amorphous In-Ga-Zn-O (In:Ga:Zn = 4:1:1), quenched sample no. 7, free of defects; LAK ΔSCF on r²SCAN geometries (remark: such values missed their lab check; a learned potential made the glass); avg. O 1s − In 3d BE separation shift (sample minus In2O3 crystal): -0.02 eV; offset of the mean oxygen 1s minus gallium 2p binding-energy difference from the crystalline beta-Ga2O3 value: -0.53 eV; avg. O 1s − Zn 2p BE separation shift (sample minus ZnO crystal): -0.44 eV